Calculated properties

Q: What does r²SCAN give for tetragonal Co2IrTi [No. 123] (-1% biaxial strain in the (110) plane)?
A: The density of states within about 0.2 eV of the Fermi energy is 0.927 states/eV per atom, the average Fermi velocity is 3.306 10⁵ m/s, the elastic strain energy is 4.472 meV per atom and the average in-plane stress (tensile positive) is -5.524 GPa.